First-principles data

At the PBEsol+DMFT level, FeCoAl2 (space group P4/mmm) (P4/mmm ordered phase, 67% dissimilar pairs) shows a largest persistent d-electron local moment in the paramagnet of 0.460 μB, a largest instantaneous d-shell moment m_inst of 1.661 μB and a quasi-particle mass in units of the bare band mass of 1.565.
At the PBEsol+DMFT level, CoAuSn (space group I4/mmm) shows a largest persistent d-electron local moment in the paramagnet of 0.485 μB, a largest instantaneous d-shell moment m_inst of 1.478 μB and a quasi-particle mass in units of the bare band mass of 1.703.
At the PBEsol+DMFT level, Mn3Co3Pt2Ni2 (space group P4mm) shows a largest persistent d-electron local moment in the paramagnet of 3.214 μB and a largest instantaneous d-shell moment m_inst of 3.447 μB.
According to PBEsol+DMFT, PdNO2F6 (space group Cmmm) has a largest persistent d-electron local moment in the paramagnet of 0.736 μB and a largest instantaneous d-shell moment m_inst of 1.387 μB.
According to PBEsol+DMFT, NbRhAuZn (space group I-4m2) has a largest persistent d-electron local moment in the paramagnet of 0.377 μB, a largest instantaneous d-shell moment m_inst of 1.779 μB and a quasi-particle mass in units of the bare band mass of 1.277.
According to PBEsol+DMFT, CuMn2Se4 (space group C2/m) has a largest persistent d-electron local moment in the paramagnet of 3.666 μB and a largest instantaneous d-shell moment m_inst of 3.830 μB.
At the PBEsol+DMFT level, NbRuCo4 (space group F-43m) shows a largest persistent d-electron local moment in the paramagnet of 0.523 μB, a largest instantaneous d-shell moment m_inst of 1.742 μB and a quasi-particle mass in units of the bare band mass of 1.696.
According to PBEsol+DMFT, an isolated sheet of MoTe2 (both in-plane lattice constants changed by +0.8%) has a largest persistent d-electron local moment in the paramagnet of 0.057 μB, a largest instantaneous d-shell moment m_inst of 1.756 μB and a quasi-particle mass in units of the bare band mass of 1.077.
According to PBEsol+DMFT, PtRhNi (space group P3m1) has a largest persistent d-electron local moment in the paramagnet of 0.430 μB, a largest instantaneous d-shell moment m_inst of 1.308 μB and a quasi-particle mass in units of the bare band mass of 1.612.
According to PBEsol+DMFT, Gd6CoTe2 (space group P-62m) (under uniaxial strain of -3% in the [0001] direction) has a largest persistent d-electron local moment in the paramagnet of 0.143 μB, a largest instantaneous d-shell moment m_inst of 1.454 μB and a quasi-particle mass in units of the bare band mass of 1.053.
At the PBEsol+DMFT level, VMnFeGa (space group P-43m) shows a largest persistent d-electron local moment in the paramagnet of 0.693 μB, a largest instantaneous d-shell moment m_inst of 2.057 μB and a quasi-particle mass in units of the bare band mass of 1.628.
According to PBEsol+DMFT, RuCoSi (space group P4/nmm) has a largest persistent d-electron local moment in the paramagnet of 0.294 μB, a largest instantaneous d-shell moment m_inst of 1.497 μB and a quasi-particle mass in units of the bare band mass of 1.452.
At the PBEsol+DMFT level, TiInBr6 (space group R-3) shows a largest persistent d-electron local moment in the paramagnet of 0.652 μB, a largest instantaneous d-shell moment m_inst of 1.482 μB and a quasi-particle mass in units of the bare band mass of 1.823.
At the PBEsol+DMFT level, FeBi3O7 (space group C222_1) (remark: not the ground state) shows a largest persistent d-electron local moment in the paramagnet of 3.015 μB and a largest instantaneous d-shell moment m_inst of 3.260 μB.
At the PBEsol+DMFT level, Ti3Cu4 (space group I4/mmm) shows a largest persistent d-electron local moment in the paramagnet of 0.379 μB, a largest instantaneous d-shell moment m_inst of 1.698 μB and a quasi-particle mass in units of the bare band mass of 1.337.
According to PBEsol+DMFT, Hf3NbS8 (space group R-3m) has a largest persistent d-electron local moment in the paramagnet of 0.315 μB, a largest instantaneous d-shell moment m_inst of 1.674 μB and a quasi-particle mass in units of the bare band mass of 1.147.
According to PBEsol+DMFT, Ruddlesden–Popper Sr3Ru2O7 (space group I4/mmm) (biaxially strained by +2% in the (110) plane) has a largest persistent d-electron local moment in the paramagnet of 1.206 μB, a largest instantaneous d-shell moment m_inst of 1.845 μB and a quasi-particle mass in units of the bare band mass of 2.580.
According to PBEsol+DMFT, TiWMoCo (space group Imm2) (+0.5% uniaxial strain along [010]) has a largest persistent d-electron local moment in the paramagnet of 0.488 μB, a largest instantaneous d-shell moment m_inst of 1.729 μB and a quasi-particle mass in units of the bare band mass of 1.435.
According to PBEsol+DMFT, ZrV3S5Te3 (space group P3m1) (on the lattice of ZrMo3S5Te3) has a largest persistent d-electron local moment in the paramagnet of 0.661 μB, a largest instantaneous d-shell moment m_inst of 1.938 μB and a quasi-particle mass in units of the bare band mass of 1.540.
According to PBEsol+DMFT, RbMnBi (space group P4/nmm) (remark: not the ground state) has a largest persistent d-electron local moment in the paramagnet of 3.932 μB and a largest instantaneous d-shell moment m_inst of 4.006 μB.
At the PBEsol+DMFT level, Mn3Pt4Ni (space group Cmmm) shows a largest persistent d-electron local moment in the paramagnet of 3.759 μB and a largest instantaneous d-shell moment m_inst of 3.891 μB.
According to PBEsol+DMFT, PdNi4 (space group C2/m) has a largest persistent d-electron local moment in the paramagnet of 0.432 μB, a largest instantaneous d-shell moment m_inst of 1.046 μB and a quasi-particle mass in units of the bare band mass of 2.594.
According to PBEsol+DMFT, β-MnO2 (space group P4_2/mnm) (biaxially strained by +0.75% in the (001) plane) has a largest persistent d-electron local moment in the paramagnet of 2.895 μB and a largest instantaneous d-shell moment m_inst of 3.102 μB.
According to PBEsol+DMFT, WNi7 (space group Fm-3m) has a largest persistent d-electron local moment in the paramagnet of 0.451 μB, a largest instantaneous d-shell moment m_inst of 1.037 μB and a quasi-particle mass in units of the bare band mass of 1.882.